1. Pd$_{5}$AuAl$_{6}$ (P2/m): OFR2 D(E) averaged from about 0.4 eV below to about 0.4 eV above E$_{F}$ 0.291 states/eV per atom
2. BaMg5Au2 (Immm), In substituting for Mg (2-fold site), 1 in 20: optPBE-vdW D(E) averaged from about 0.4 eV below to about 0.4 eV above E$_{F}$ 0.553 states/eV per atom
3. Y$_{3}$IrRhPtZn$_{3}$ (P3): PBEsol D(E) averaged from about 0.4 eV below to about 0.4 eV above E$_{F}$ 0.556 states/eV per atom
4. MgLaRh$_{4}$ (F$\bar{4}$3m), neutral rhodium vacancy, 24-atom supercell: r²SCAN D(E) averaged from about 0.4 eV below to about 0.4 eV above E$_{F}$ 0.847 states/eV per atom
5. CaRuIrSi$_{2}$ (I$\bar{4}$m2): HSE06 D(E) averaged from about 0.4 eV below to about 0.4 eV above E$_{F}$ 0.333 states/eV per atom
6. HfPd3Te7Se (P3m1), Pb substituting for Pd (site 3 of 3), 1 in 9: r²SCAN D(E) averaged from about 0.4 eV below to about 0.4 eV above E$_{F}$ 0.376 states/eV per atom
7. TaFeCo4 (F-43m), Sc substituting for Ta, 1 in 4: HSE12s D(E) averaged from about 0.4 eV below to about 0.4 eV above E$_{F}$ 0.368 states/eV per atom, spin polarization around the Fermi energy -13.49 %, net magnetic moment of the simulation cell (spin only) 40.56 Bohr magnetons, maximum atom-resolved spin moment 3.482 Bohr magnetons
8. Heusler TmPd2In, cadmium-for-indium substitution (Cd_In), 25% Cd doping: HISS D(E) averaged from about 0.4 eV below to about 0.4 eV above E$_{F}$ 0.767 states/eV per atom, spin polarization around the Fermi energy -47.81 %, net magnetic moment of the simulation cell (spin only) 4.981 Bohr magnetons, maximum atom-resolved spin moment 1.699 Bohr magnetons
9. VGeO$_{4}$ (I$\bar{4}$), neutral vanadium self-interstitial, 30-atom supercell: PBEsol D(E) averaged from about 0.4 eV below to about 0.4 eV above E$_{F}$ 0.352 states/eV per atom, spin polarization around the Fermi energy 96.13 %, net magnetic moment of the simulation cell (spin only) 10 Bohr magnetons, maximum atom-resolved spin moment 2.170 Bohr magnetons
10. InAl$_{2}$N$_{2}$As (Cm), phosphorus incorporated on the nitrogen sublattice (site 1 of 4), on 1 of 12 sublattice sites: HSE03 D(E) averaged from about 0.4 eV below to about 0.4 eV above E$_{F}$ 0.034 states/eV per atom
11. Sr2Ir4InGe3 (C222), Si substituting for Ge (4-fold site), 1 in 9: LDA D(E) averaged from about 0.4 eV below to about 0.4 eV above E$_{F}$ 0.443 states/eV per atom
12. Hf$_{2}$TaMoSi$_{2}$ (Pmn2$_{1}$), neutral hafnium vacancy (9-fold site), 24-atom supercell: r²SCAN D(E) averaged from about 0.4 eV below to about 0.4 eV above E$_{F}$ 0.440 states/eV per atom
13. Ga$_{3}$AlP$_{2}$Sb$_{2}$ (R3m), zinc incorporated on the gallium sublattice (site 1 of 3), on 1 of 12 sublattice sites: SOGGA D(E) averaged from about 0.4 eV below to about 0.4 eV above E$_{F}$ 0.111 states/eV per atom
14. YRuSi (P4/nmm): r²SCAN D(E) averaged from about 0.4 eV below to about 0.4 eV above E$_{F}$ 0.589 states/eV per atom
15. InAu2Sb (P4/mmm), Ge substituting for Sb, 1 in 8: r²SCAN D(E) averaged from about 0.4 eV below to about 0.4 eV above E$_{F}$ 0.398 states/eV per atom
16. InGe$_{6}$Te$_{8}$ (R$\bar{3}$): r²SCAN D(E) averaged from about 0.4 eV below to about 0.4 eV above E$_{F}$ 0.345 states/eV per atom
17. Sc5Pb3 (P63/mcm), Bi substituting for Pb, 1 in 12: r²SCAN D(E) averaged from about 0.4 eV below to about 0.4 eV above E$_{F}$ 0.706 states/eV per atom
18. Ca2NiAuN (P4/mmm): r²SCAN D(E) averaged from about 0.4 eV below to about 0.4 eV above E$_{F}$ 0.473 states/eV per atom
19. Ba$_{6}$Ga$_{5}$N (R$\bar{3}$c), neutral nitrogen-on-gallium antisite defect (4-fold site), 24-atom supercell: HSE06 D(E) averaged from about 0.4 eV below to about 0.4 eV above E$_{F}$ 0.480 states/eV per atom
20. Ti$_{6}$GeSi$_{2}$ (P31m), magnesium incorporated on the titanium sublattice (11-fold site), on 1 of 18 sublattice sites: HSE06 D(E) averaged from about 0.4 eV below to about 0.4 eV above E$_{F}$ 0.451 states/eV per atom
21. rhombohedral BaBiO3 (R-3), Li substituting for Bi (site 1 of 2), 1 in 6: PBEsol D(E) averaged from about 0.4 eV below to about 0.4 eV above E$_{F}$ 0.075 states/eV per atom
22. Mn$_{3}$Se$_{4}$Te$_{2}$ (P3m1), neutral selenium vacancy (site 1 of 4), 36-atom supercell: LDA D(E) averaged from about 0.4 eV below to about 0.4 eV above E$_{F}$ 0.438 states/eV per atom, spin polarization around the Fermi energy 42.79 %, net magnetic moment of the simulation cell (spin only) 38.41 Bohr magnetons, maximum atom-resolved spin moment 3.975 Bohr magnetons
23. Sr$_{7}$CaSb$_{2}$As$_{2}$ (Immm), two solute atoms near each other: MS-PBEl D(E) averaged from about 0.4 eV below to about 0.4 eV above E$_{F}$ 0.460 states/eV per atom
24. Ti$_{3}$SiN$_{2}$ (P6$_{3}$/mmc), aluminum incorporated on the silicon sublattice, on 1 of 8 sublattice sites: r²SCAN D(E) averaged from about 0.4 eV below to about 0.4 eV above E$_{F}$ 0.361 states/eV per atom